We ran HSE06 on the complex formed by antimony incorporated on the tin sublattice and zinc incorporated on the tin sublattice in cassiterite (SnO$_{2}$) (in its lowest form at each charge) (remark: the supercell may bias an open shell's anisotropy; not checked against measurements) and found that its transition level above the valence band top at a hydrostatic volume change of -1.5% (0/-1) is 0.935 eV, its transition level above the valence band top at a hydrostatic volume change of +1.5% (0/-1) is 0.951 eV, its transition level above the valence band top at -2% biaxial strain in the (001) plane (0/-1) is 0.926 eV, its transition level above the valence band top at +2% biaxial strain in the (001) plane (0/-1) is 0.966 eV, its transition level above the valence band top at -1% strain under uniaxial stress along [100] in the most favourable orientation (0/-1) is 0.944 eV and its transition level above the valence band top at +1% strain under uniaxial stress along [100] in the most favourable orientation (0/-1) is 0.948 eV.

We ran HSE06 on vanadium (V, which isn't a vacancy) on Al's site in rhombohedral LaAlO3 (R-3c) (in its lowest form at each charge) (remark: rough, as the host's stress is far from linear; the supercell may bias an open shell's anisotropy; not checked against measurements) and found that its transition level above the valence band top at a hydrostatic volume change of -1.5% (+2/+1) is 1.630 eV, its transition level above the valence band top at a hydrostatic volume change of +1.5% (+2/+1) is 1.591 eV, its transition level above the valence band top at +2% biaxial strain in the (001) plane (+2/+1) is 1.464 eV, its transition level above the valence band top at -1% strain under uniaxial stress along [100] in the most favourable orientation (+2/+1) is 1.527 eV and its transition level above the valence band top at +1% strain under uniaxial stress along [100] in the most favourable orientation (+2/+1) is 1.555 eV.

We ran HSE06 on gold incorporated on the silicon sublattice in zinc-blende SiGe (an ordered alloy, in its lowest form at each charge) (remark: the spin is unsure; not checked against measurements) and found that its transition level above the valence band top at a hydrostatic volume change of -1.5% (0/-1) is 0.476 eV, its transition level above the valence band top at a hydrostatic volume change of +1.5% (0/-1) is 0.478 eV, its transition level above the valence band top at -2% biaxial strain in the (001) plane in the most favourable orientation (0/-1) is 0.463 eV, its transition level above the valence band top at +2% biaxial strain in the (001) plane in the most favourable orientation (0/-1) is 0.238 eV and its transition level above the valence band top at +1% strain under uniaxial stress along [110] in the most favourable orientation (0/-1) is 0.461 eV.

When the complex formed by nitrogen incorporated on the oxygen sublattice and scandium incorporated on the hafnium sublattice in monoclinic HfO$_{2}$ (in its lowest form at each charge) is calculated with HSE06 (remark: the pair may not be bound; the supercell may bias an open shell's anisotropy; its two charges lie on unlike sites or axes; not checked against measurements), the transition level above the valence band top at a hydrostatic volume change of -1.5% (+1/-2) is 2.163 eV, the transition level above the valence band top at a hydrostatic volume change of +1.5% (+1/-2) is 2.131 eV, the transition level above the valence band top at -2% biaxial strain in the (001) plane (+1/-2) is 2.234 eV, the transition level above the valence band top at +2% biaxial strain in the (001) plane (+1/-2) is 2.114 eV, the transition level above the valence band top at -1% strain under uniaxial stress along [100] (+1/-2) is 2.169 eV and the transition level above the valence band top at +1% strain under uniaxial stress along [100] (+1/-2) is 2.116 eV.

We ran HSE06 on the complex formed by aluminum incorporated on the silicon sublattice and scandium incorporated on the silicon sublattice in 4H-SiC (in its lowest form at each charge) (remark: the pair may not be bound; its two charges lie on unlike sites or axes; not checked against measurements) and found that its transition level above the valence band top at a hydrostatic volume change of -1.5% (-1/-2) is 1.189 eV, its transition level above the valence band top at a hydrostatic volume change of +1.5% (-1/-2) is 1.142 eV, its transition level above the valence band top at -2% biaxial strain in the (001) plane (-1/-2) is 1.119 eV, its transition level above the valence band top at +2% biaxial strain in the (001) plane (-1/-2) is 1.046 eV, its transition level above the valence band top at -1% strain under uniaxial stress along [100] in the most favourable orientation (-1/-2) is 1.108 eV and its transition level above the valence band top at +1% strain under uniaxial stress along [100] in the most favourable orientation (-1/-2) is 1.127 eV.

We ran HSE06 on the complex formed by calcium incorporated on the aluminum sublattice and silicon incorporated on the aluminum sublattice in α-Al$_{2}$O$_{3}$ (in its lowest form at each charge) (remark: its two charges lie on unlike sites or axes; not checked against measurements) and found that its transition level above the valence band top at a hydrostatic volume change of -1.5% (0/-2) is 7.526 eV, its transition level above the valence band top at a hydrostatic volume change of +1.5% (0/-2) is 7.205 eV, its transition level above the valence band top at -2% biaxial strain in the (001) plane (0/-2) is 7.688 eV, its transition level above the valence band top at +2% biaxial strain in the (001) plane (0/-2) is 6.790 eV, its transition level above the valence band top at -1% strain under uniaxial stress along [100] in the most favourable orientation (0/-2) is 7.413 eV and its transition level above the valence band top at +1% strain under uniaxial stress along [100] in the most favourable orientation (0/-2) is 7.252 eV.

We ran HSE06 on the complex formed by lanthanum incorporated on the calcium sublattice and sodium incorporated on the calcium sublattice in cubic CaF$_{2}$ (in its lowest form at each charge) (remark: the supercell may bias an open shell's anisotropy; not checked against measurements) and found that its transition level above the valence band top at a hydrostatic volume change of -1.5% (+1/0) is 0.802 eV, its transition level above the valence band top at a hydrostatic volume change of +1.5% (+1/0) is 0.827 eV, its transition level above the valence band top at -2% biaxial strain in the (001) plane in the most favourable orientation (+1/0) is 0.766 eV, its transition level above the valence band top at +2% biaxial strain in the (001) plane in the most favourable orientation (+1/0) is 0.807 eV, its transition level above the valence band top at -1% strain under uniaxial stress along [110] in the most favourable orientation (+1/0) is 0.808 eV and its transition level above the valence band top at +1% strain under uniaxial stress along [110] in the most favourable orientation (+1/0) is 0.813 eV.

We ran HSE06 on the complex formed by titanium incorporated on the zirconium sublattice and yttrium incorporated on the zirconium sublattice in baddeleyite (ZrO$_{2}$) (in its lowest form at each charge) (remark: the pair may not be bound; the supercell may bias an open shell's anisotropy; not checked against measurements) and found that its transition level above the valence band top at a hydrostatic volume change of -1.5% (-1/-2) is 4.124 eV, its transition level above the valence band top at a hydrostatic volume change of +1.5% (-1/-2) is 4.022 eV, its transition level above the valence band top at -2% biaxial strain in the (001) plane (-1/-2) is 4.350 eV, its transition level above the valence band top at +2% biaxial strain in the (001) plane (-1/-2) is 3.862 eV, its transition level above the valence band top at -1% strain under uniaxial stress along [100] (-1/-2) is 4.113 eV and its transition level above the valence band top at +1% strain under uniaxial stress along [100] (-1/-2) is 4.010 eV.

We ran HSE06 on the complex formed by yttrium incorporated on the hafnium sublattice and hydrogen in an interstitial position in HfZrO$_{4}$ (No. 7) (an ordered alloy, in its lowest form at each charge) (remark: the supercell may bias an open shell's anisotropy; not checked against measurements) and found that its transition level above the valence band top at a hydrostatic volume change of -1.5% (+1/0) is 0.428 eV, its transition level above the valence band top at a hydrostatic volume change of +1.5% (+1/0) is 0.471 eV, its transition level above the valence band top at -2% biaxial strain in the (001) plane (+1/0) is 0.426 eV, its transition level above the valence band top at +2% biaxial strain in the (001) plane (+1/0) is 0.482 eV, its transition level above the valence band top at -1% strain under uniaxial stress along [100] (+1/0) is 0.462 eV and its transition level above the valence band top at +1% strain under uniaxial stress along [100] (+1/0) is 0.437 eV.